amorphous form of In$_2$O$_3$, In atom (bonded to 5 O; 3.03 Å from the defect) at an O vacancy with one H 2.1 Å away (charge -1; as H on metal; the missing O was bonded to 3 In; the metals nearest to the vacant site are In at 1.6 Å, In at 1.8 Å, In at 2.1 Å, In at 3.6 Å and In at 3.8 Å); r²SCAN (remark: such values missed their lab check, which had only other elements; a learned potential made the glass; it may ionize in a larger cell; metals trap two of the electrons, and in HSE06 such forms are almost never as stable as charge +1); nuclear quadrupole interaction constant C_Q(¹¹⁵In) -192 MHz; η (EFG) 0.70
amorphous InZnO_x (In/Zn = 5/1), In atom (bonded to 5 O; 3.49 Å from the defect) at an O vacancy holding two H (charge +2; as one H on metal and a hydroxyl; the missing O was bonded to 3 In; nearest metals In at 2.0 Å, In at 2.3 Å, In at 2.7 Å, Zn at 2.8 Å and In at 3.5 Å); HSE06 on r2SCAN geometries (remark: such values missed their lab check, which had only other elements; a learned potential made the glass); nuclear quadrupole interaction constant C_Q(¹¹⁵In) -124 MHz
amorphous InGaZnO_x (In/Ga/Zn molar ratio 2/1/2), In atom (bonded to 6 O; 2.63 Å from the defect) at interstitial H (charge -1; as a hydroxyl; nearest metals Ga at 2.3 Å, Ga at 2.5 Å, Ga at 2.6 Å, Zn at 2.6 Å and In at 2.6 Å); HSE06 on r2SCAN geometries (remark: such values missed their lab check, which had only other elements; a learned potential made the glass; metals trap two of the electrons, and in HSE06 such forms are almost never as stable as charge +1; includes a lasting rearrangement of the glass); nuclear quadrupole interaction constant C_Q(¹¹⁵In) 217 MHz
amorphous InZnO_x (In/Zn = 2/1), In atom (bonded to 5 O at 2.03 to 2.64 Å), no defects, quench #6; HSE06 on r2SCAN geometries (remark: such values missed their lab check, which had only other elements; a learned potential made the glass); nuclear quadrupole interaction constant C_Q(¹¹⁵In) -146 MHz
amorphous InGaO_x (In/Ga = 3/1), In atom (neighbours O at 2.10, 2.17, 2.17, 2.23 and 2.23 Å; H at 1.92 Å; nearest metal In at 3.15 Å; 1.92 Å from the defect) at an O vacancy holding one H (charge +1; as H on metal; the missing O was bonded to 3 In and 1 Ga; nearest metals In at 2.1 Å, Ga at 2.2 Å, In at 2.2 Å, In at 2.5 Å and In at 3.4 Å); LAK on r2SCAN geometries (remark: such values missed their lab check, which had only other elements; a learned potential made the glass); nuclear quadrupole interaction constant C_Q(¹¹⁵In) 125 MHz; η (EFG) 0.69
amorphous InGaZnO_x (In/Ga/Zn molar ratio 3/1/1), In atom (bonded to 4 O; 3.08 Å from the defect) at an O vacancy (charge 0; the missing O was bonded to 2 In and 1 Ga; nearest metals In at 1.6 Å, Ga at 1.7 Å, In at 2.2 Å, In at 3.1 Å and Zn at 3.5 Å); HSE06 on r2SCAN geometries (remark: such values missed their lab check, which had only other elements; a learned potential made the glass); nuclear quadrupole interaction constant C_Q(¹¹⁵In) 217 MHz
amorphous In-Ga-Zn oxide (In:Ga:Zn = 3:2:1), In atom (bonded to 6 O; 3.96 Å from the defect) at interstitial H (charge -1; as a hydroxyl; nearest metals Ga at 2.3 Å, In at 2.3 Å, In at 2.6 Å, In at 2.9 Å and Ga at 2.9 Å); LAK on r2SCAN geometries (remark: such values missed their lab check, which had only other elements; a learned potential made the glass; it may ionize in a larger cell; metals trap two of the electrons, and in HSE06 such forms are almost never as stable as charge +1); nuclear quadrupole interaction constant C_Q(¹¹⁵In) 213 MHz
amorphous InGaO_x (In/Ga = 2/1), In atom (bonded to 6 O; 2.22 Å from the defect) at an O vacancy (charge +2; the missing O was bonded to 4 In; nearest metals In at 2.2 Å, In at 2.3 Å, In at 2.3 Å, In at 2.5 Å and In at 3.6 Å); r²SCAN (remark: such values missed their lab check, which had only other elements; a learned potential made the glass); nuclear quadrupole interaction constant C_Q(¹¹⁵In) 214 MHz; η (EFG) 0.67
amorphous InGaZnO_x (In/Ga/Zn molar ratio 2/1/3), In atom (bonded to 5 O; 3.03 Å from the defect) at an O vacancy holding two H (charge +2; as one H on metal and a hydroxyl; the missing O was bonded to 3 In and 1 Zn; nearest metals In at 2.1 Å, In at 2.1 Å, Zn at 2.5 Å, In at 2.6 Å and Zn at 3.2 Å); r²SCAN (remark: such values missed their lab check, which had only other elements; a learned potential made the glass; the sign means little, as η is near 1); nuclear quadrupole interaction constant C_Q(¹¹⁵In) -173 MHz; η (EFG) 0.94